Ti2ZrS3Se3 (P3m1), +4.5% uniaxial strain along [1-100] by DFT-LDA -> volume per atom 20.2 Å³ per atom
Ta3As5 (Pmmm), at 8 GPa by r²SCAN -> density of states within about 0.2 eV of the Fermi energy 0.495 states/eV per atom
ordered In0.5Sc0.5B2N3 (P3m1) by GGA-PBEsol -> calculated Eg (direct) 0.171 eV
Bi4P2Te5Se (P3m1), -1% biaxial strain in the (10-10) plane by GGA-PBEsol -> elastic strain energy 1.513 meV per atom, mean in-plane stress σ∥ (positive = tensile) -0.838 GPa